Simulation summary

Compound	System	Method	Remark	E<sub>vac</sub> − E<sub>CBM</sub> [eV]
AlCuTe<sub>2</sub>	2D sheet, uniaxial strain ε<sub>yy</sub> = +6%, y in-plane and ⊥ shortest lattice vector	optB88-vdW	-	4.23
ZrSnS<sub>4</sub>	2D sheet	GGA-PBEsol	-	6.29
HfS2	sheet	HSE	-	4.87
SnSe2	sheet	GGA-PBE	-	5.13
AsSbSeTe<sub>2</sub>	2D sheet	GGA-PBEsol	doubtful	4.16
AlCl3	2D slab	r²SCAN	-	1.93
As<sub>4</sub>Se<sub>4</sub>BrClI<sub>2</sub>	2D sheet, uniaxial Δa/a<sub>0</sub> = +1.5%, with a the shortest lattice vector	TPSS	doubtful: the k-points may have missed a band edge, or a crossing of bands	4.06
ZnMgAsCl	2D sheet, -0.5% in-plane biaxial strain	PBEsol+D3(BJ)	doubtful	4.30
GaSe	2D sheet, -2% in-plane biaxial strain	r²SCAN	-	3.32
TlI	2D sheet, +6% in-plane biaxial strain	LAK	-	2.51
SnSSe	2D sheet, +3% in-plane biaxial strain	PBE+D3	doubtful	5.30
GeS	2D sheet	GGA-PBE	-	3.34